First-principles data

[GGA-PBEsol] Hf0.5Zr0.5O2:Mg (Pca2₁, 3.12% cation-site substitution, 1.56% of O sites vacant for charge balance), (111) film, -1% epitaxial strain, one Zr16Hf15MgO63 SQS supercell (remark: not checked against measurements): average clamped static dielectric constant = 23.6, static relative permittivity εr along the film normal at constant strain = 24.5, mean optical dielectric constant = 5.25, static dielectric constant along the long a axis at fixed strain = 20.5, b-axis static k value at fixed strain = 25.3, static dielectric tensor component ε33 at fixed strain, with 3 along the polar axis c = 24.9
[CCSD(T)//ωB97X-D3(BJ)] gas-phase dissociative ionization e⁻ + CF3C≡CH → CF3 + C2H⁺ + 2 e⁻, parent molecule: 3,3,3-trifluoropropyne: 0 K thermochemical threshold energy = 16.94 eV
[r2SCAN-D4//PBE0-D3(BJ)] gas-phase reaction SiCl3(OMe) → SiCl2(OMe) + Cl: DH_298 (bond dissociation enthalpy) = 456.3 kJ/mol
[HSE06] monoclinic Hf0.5Zr0.5O2 (P21/c) alloyed with Ga and Ta at 6.25% and 6.25% of the metal sites, respectively, σ = 0, single SQS configuration, Hf14Zr14Ga2Ta2O64 (remark: not checked against measurements): mean optical dielectric constant = 4.41